DFT results

| crystal | space group | case | functional | result |
|---|---|---|---|---|
| BaCaAsH | P63mc | cell parameters taken from BaCaPH | evGW0@PBEsol | theoretical min. direct gap 2.719 eV |
| HfRh2Cu | P4/mmm | - | LDA | theoretical VBM–CBM gap 0.00 eV |
| Cd4Cu2S5O | C2/m | at p = 2.5 GPa | GGA-PBEsol | lattice constant a 5.475 Å; lattice parameter b 13.97 Å; lattice parameter c 5.472 Å; crystal density 6.060 g/cm3; average nearest-neighbor distance 2.293 Å; minimum first-shell coordination distance d_min of S 2.264 Å |
| Y2Co5P2 | P4/mmm | - | HSE | average DOS within approximately ±0.2 eV of the Fermi level 0.305 states/eV per atom; electron spin polarization in an energy window around EF -25.45 %; maximum site-projected spin moment 1.787 Bohr magnetons |
| Nb2Co3Cu | R-3m | -2% biaxial strain in the (10-10) plane | HSE | average DOS within approximately ±0.2 eV of the Fermi level 0.549 states/eV per atom; E(ε) − E(0) 14.76 meV per atom; avg. in-plane stress (+ = tension) -9.533 GPa |
| Pt4Pd4Ga | I4/mmm | - | r²SCAN | bulk modulus K 221 GPa |
| MnCr2GeS6 | R3 | ordering with R3 symmetry, 38% of pairs unlike | PBEsol+DMFT | largest lasting magnetic moment of any d shell in the paramagnetic regime 4.336 Bohr magnetons; maximum short-time (τ = 0) d-shell moment 4.399 Bohr magnetons |
| Sr2CaMgCu4Sb4 | C2/m | +0.5% isotropic strain within the (001) plane | r²SCAN | theoretical VBM–CBM gap 0.00 eV |